| Crystal | Space group | Theory | Volume [Å³/atom] |
|---|---|---|---|
| La2YAl3O9 | Cmmm | PET-OMat-S (machine-learned potential) | 10.8 |
| HfSn3O8 | Pmmm | PET-MAD-S 1.6 (machine-learned potential) | 12.2 |